ScAlIn2O6 [No. 146] / DFT (PBE) / average electron effective mass 0.31 m_0
SnSiC2 [No. 115] / DFT (LDA) / average volume per atom 13 Å3/atom
TiS2 [No. 164], sheet, thickness of 5 layers / PBE+D3(BJ) / avg. NN distance r_NN 2.412 Å / thickness t measured between outermost atomic centres 25.16 Å / average interlayer distance d 5.570 Å
orthorhombic NiGe, (100)-oriented surface, d_slab = 13.5 Å / DFT (PBE) / avg. NN distance r_NN 2.366 Å / distance between the top and bottom atomic planes of the slab 12.70 Å / min. internuclear distance 2.328 Å
FeCoPd2 [Pmmm], (110) surface, 8.8 Å film / DFT (PBE) / surface energy σ 1.6 J/m²
LiMg2Ag [Fm-3m] / PET-MAD-S 1.6 (machine-learned potential) / average volume per atom 18 Å3/atom
Cu2O [No. 224], (111)-oriented surface, d_slab = 7.3 Å / HSEsol / calculated energy gap 2.0 eV [measured: bulk Cu2O (Pn-3m): band gap = 2.17 eV (0 K)]
CoPtGeSi [No. 4], (100)-oriented surface, d_slab = 9.5 Å / DFT (PBEsol) / work function φ 4.7 eV